{"formula": "Mo(110)-(2×1)-O (θ = 1/2, 3-fold hollow sites)", "case": "C atom (bonded to H and 2 C, and to Mo of the surface) of intact adsorbed (benzene)(1,3-cyclohexadiene)ruthenium, adsorption density 0.89 nm⁻²", "xc": "r²SCAN ΔSCF on r²SCAN+rVV10 geometries", "remark": "not checked against measurements; partly dissociated, with a bond stretched by over 18%; at best metastable, as a reacted form is lower", "core-level C 1s binding-energy shift (relative to C bonded to H, 2 C and Ru in gaseous Ru(C6H6)(chd), 1.41, 1.42 and 2.24 Å from its heavy neighbours, after adding the adsorbate-free surface's work function) [eV]": -1.28, "initial-state part of the C 1s shift (relative to C bonded to H, 2 C and Ru in gaseous Ru(C6H6)(chd), 1.41, 1.42 and 2.24 Å from its heavy neighbours, after adding the adsorbate-free surface's work function) [eV]": 1.28, "final-state (screening) part of the C 1s shift (relative to C bonded to H, 2 C and Ru in gaseous Ru(C6H6)(chd), 1.41, 1.42 and 2.24 Å from its heavy neighbours, after adding the adsorbate-free surface's work function) [eV]": -2.56}
{"formula": "α-cristobalite SiO2(101) surface with 4.9 single silanol groups per nm²", "case": "C atom (in C4H8O; bonded to H, O and C, and to O of the surface) of reacted butanal (turned into C4H9O2 (with OH from the slab, on Si)), adsorption density 0.61 nm⁻²", "xc": "HSE06 ΔSCF on r²SCAN+rVV10 geometries", "remark": "not checked against measurements; other products may be lower", "core-level C 1s binding-energy shift (relative to C bonded to H, O and C in gaseous butanal) [eV]": -0.06}
{"formula": "H-covered Si(100)-p(2×1) with all dimers doubly occupied (one H per dimer Si)", "case": "C atom (in C10H10Ni; bonded to H and 2 C, and to Si of the surface; one of 2 alike) of reacted NiCp2 (inserted into a surface Si-Si bond), adsorption density 0.85 nm⁻²", "xc": "PBEsol ΔSCF on r²SCAN+rVV10 geometries", "remark": "not checked against measurements; other products may be lower", "C 1s binding energy shift relative to C bonded to 4 H in gas-phase CH4 [eV]": -1.79}
{"formula": "pristine TiN(100)", "case": "C atom (bonded to 3 H and C; one of 2 alike) of intact adsorbed iPrOH, adsorption density 0.86 nm⁻²", "xc": "r²SCAN ΔSCF on r²SCAN+rVV10 geometries", "remark": "not checked against measurements; the hole is probably overscreened in this small cell", "core-level C 1s binding-energy shift (relative to C bonded to 3 H and C in gaseous iPrOH, after adding the adsorbate-free surface's work function) [eV]": -1.43, "final-state (screening) part of the C 1s shift (relative to C bonded to 3 H and C in gaseous iPrOH, after adding the adsorbate-free surface's work function) [eV]": -1.97}
{"formula": "amorphous Al2O3 with 7.2 OH per nm²", "case": "C atom (in a molecule with no bond to the surface; bonded to H and 2 C; one of 2 alike) of intact adsorbed thiophene, coverage 0.90 per nm²", "xc": "PBEsol ΔSCF on r²SCAN+rVV10 geometries", "remark": "not checked against measurements; one small patch, and a learned potential made the glass; the surface is metastable, as it has a lower form; a bond of the surface opens", "core-level C 1s binding-energy shift (relative to C bonded to H and 2 C in gaseous thiophene) [eV]": -0.90}
{"formula": "bare Ta(110)", "case": "C atom (in C2H3O; bonded to 3 H and C) of reacted acetic acid (split into C2H3O (on Ta) and OH (on Ta)), coverage 0.81 per nm²", "xc": "PBEsol ΔSCF on r²SCAN+rVV10 geometries", "remark": "not checked against measurements; other products may be lower", "EB(C 1s) + Φ(adsorbate-free surface) − EB(C 1s, C bonded to 3 H and C in AcOH gas) [eV]": -1.92}
{"formula": "bare (0001)-oriented ruthenium surface", "case": "C atom (bonded to H, N and C, and to Ru of the surface; one of 2 alike) of intact adsorbed imidazole, adsorption density 0.99 nm⁻²", "xc": "r²SCAN ΔSCF on r²SCAN+rVV10 geometries", "remark": "not checked against measurements", "core-level C 1s binding-energy shift (relative to C bonded to H, C and N in gaseous imidazole, 1.37 and 1.37 Å from its heavy neighbours, after adding the adsorbate-free surface's work function) [eV]": -0.88, "initial-state part of the C 1s shift (relative to C bonded to H, C and N in gaseous imidazole, 1.37 and 1.37 Å from its heavy neighbours, after adding the adsorbate-free surface's work function) [eV]": 2.42, "final-state (screening) part of the C 1s shift (relative to C bonded to H, C and N in gaseous imidazole, 1.37 and 1.37 Å from its heavy neighbours, after adding the adsorbate-free surface's work function) [eV]": -3.30}
{"formula": "bare (111)-oriented rhodium surface", "case": "C atom (bonded to H, 2 C and Ru; C-C 1.41 to 1.43 Å, C-Ru 2.28 Å; one of 3 alike) of intact adsorbed Ru(EtCp)2, adsorption density 1.01 nm⁻²", "xc": "PBEsol ΔSCF on r²SCAN+rVV10 geometries", "remark": "not checked against measurements; partly dissociated, with a bond stretched by over 18%", "EB(C 1s) + Φ(adsorbate-free surface) − EB(C 1s of C bonded to H, 2 C and Ru in gaseous Ru(EtCp)2, heavy neighbors at 1.43, 1.43 and 2.18 Å) [eV]": -0.03}
{"formula": "amorphous Si3N4 with 4.3 NH2 and 4.3 NH per nm²", "case": "C atom (in CO; bonded to O, and to N and Si of the surface) of reacted CO (inserted into a surface Si-N bond), coverage 0.86 per nm²", "xc": "HSE06 ΔSCF on r²SCAN+rVV10 geometries", "remark": "not checked against measurements; one small patch, and a learned potential made the glass; the surface is metastable, as it has a lower form; other products may be lower; less sure, as electrons probably drifted into a level that the hole pulls down", "C 1s binding energy shift relative to C bonded to O in gas-phase CO [eV]": -5.72}
{"formula": "bare (111)-oriented iridium surface", "case": "C atom (in C3H9AlN; bonded to 3 H and N; one of 3 alike) of reacted AlH3(NMe3) (split into C3H9AlN (on Ir) and 3 × H (on Ir)), adsorption density 0.98 nm⁻²", "xc": "r²SCAN ΔSCF on r²SCAN+rVV10 geometries", "remark": "not checked against measurements; other products may be lower; the hole is probably overscreened in this small cell; a charge-transfer final state, so the main line may lie higher", "core-level C 1s binding-energy shift (relative to C bonded to 3 H and N in gaseous AlH3(NMe3), after adding the adsorbate-free surface's work function) [eV]": 1.16, "final-state (screening) part of the C 1s shift (relative to C bonded to 3 H and N in gaseous AlH3(NMe3), after adding the adsorbate-free surface's work function) [eV]": -1.56}
{"formula": "bare RuAl(110)", "case": "C atom (in C12H13Ru; bonded to H, 2 C and Ru, and to Ru of the surface) of reacted (benzene)(1,3-cyclohexadiene)ruthenium (split into C12H13Ru (on Al and Ru) and H (on Ru)), coverage 1.00 per nm²", "xc": "PBEsol ΔSCF on r²SCAN+rVV10 geometries", "remark": "not checked against measurements; other products may be lower", "core-level C 1s binding-energy shift (relative to C bonded to H, 2 C and Ru in gaseous Ru(C6H6)(chd), 1.42, 1.43 and 2.13 Å from its heavy neighbours, after adding the adsorbate-free surface's work function) [eV]": -0.26}
{"formula": "clean (100) facet of the cubic polymorph of TaN (distorted structure)", "case": "C atom (in C4F2; bonded to F and C, and to N of the surface) of reacted hexafluorobutadiene (split into C4F2 (on N and Ta) and 4 × F (on Ta)), adsorption density 0.65 nm⁻²", "xc": "PBEsol ΔSCF on r²SCAN+rVV10 geometries", "remark": "not checked against measurements; the thin slab distorts; the surface is metastable, as it has a lower form; the slab is probably too thin, so it may be 0.4 eV off; other products may be lower", "EB(C 1s) + Φ(adsorbate-free surface) − EB(C 1s, C bonded to 2 F and C in C4F6 gas) [eV]": -5.75}
{"formula": "amorphous InGaZnO4 surface at a coverage of 6.9 OH per nm²", "case": "C atom (bonded to 3 H and N; one of 6 alike) of intact adsorbed HfCp(NMe2)3, adsorption density 0.86 nm⁻²", "xc": "r²SCAN ΔSCF on r²SCAN+rVV10 geometries", "remark": "not checked against measurements; one small patch, and a learned potential made the glass; the surface is metastable, as it has a lower form", "ΔBE(C 1s) vs. C bonded to 3 H and 1 N in HfCp(NMe2)3(g) [eV]": -0.37, "C 1s XPS binding energy shift due to initial-state effects, relative to C attached to 3 H and N in HfCp(NMe2)3 precursor vapor [eV]": 0.50, "electronic relaxation component of the C 1s core-electron binding energy (CEBE) shift from C coordinated by 3 H and one N in gas-phase (C5H5)Hf[N(CH3)2]3 [eV]": -0.87}
{"formula": "hydroxylated monoclinic HfO2(-111), with 2.3 terminal OH and 2.3 bridging OH per nm²", "case": "C atom (in C2H7N, which has no bond to the surface; bonded to 3 H and N; one of 2 alike) of reacted Zr(NMe2)4 (split into C6H18N3Zr (on Hf and O) and C2H7N (with H from the slab, with no bond to the surface)), coverage 0.76 per nm²", "xc": "PBEsol ΔSCF on r²SCAN+rVV10 geometries", "remark": "not checked against measurements; other products may be lower", "ΔBE(C 1s) relative to C bound to 3 H and N in Zr(NMe2)4(g) [eV]": -0.24}
{"formula": "model 2 of the polar SiO2/4H-SiC interfaces", "case": "C atom (bonded to 3 Si at 1.79 to 1.80 Å; 0.0 Å from the defect's centre; 0.8 Å into the 4H-SiC from the interface at the C face (000-1) of 4H-SiC) at a C dangling bond (backed by three Si) (charge -1; 0.8 Å into the 4H-SiC from the interface at the C face (000-1) of 4H-SiC) in a stack", "xc": "HSE06 ΔSCF", "remark": "atoms' shifts narrowly missed their lab check; one small model of the interface", "defect-induced shift in the C 1s binding energy of the same atom [eV]": -2.30}
{"formula": "4H-SiC", "sg": "P63mc", "case": "vacancy of Si, 4H polytype, charge -4, on the Si site with 4 C at 1.88 to 1.89 Å, atom: C with 3 Si at 1.77 Å, 2.1 Å from the defect", "xc": "PBEsol ΔSCF on r²SCAN geometries", "remark": "such values missed their lab check", "ΔEB(C 1s) relative to the same site in the perfect lattice [eV]": -3.26, "C 1s core-level binding energy shift relative to the average over C sites in the perfect crystal [eV]": -3.29}
{"formula": "bare Cu(111)", "case": "C atom (bonded to 3 H and C; 2.9 Å above the adsorbate-free surface's top heavy atom) of intact adsorbed AlEt3, coverage 1.14 per nm²", "xc": "RPBE ΔSCF on r²SCAN+rVV10 geometries", "remark": "not checked against measurements", "core-level C 1s binding-energy shift (relative to C bonded to 3 H and C in gaseous AlEt3, after adding the adsorbate-free surface's work function) [eV]": -1.39}